First-principles data

| Formula | Symmetry | Functional | Calculated smallest direct gap [eV] |
|---|---|---|---|
| Hg1 S2 Zn1 | P3m1, no. 156 | hybrid DFT (HSE06) | 1.063 |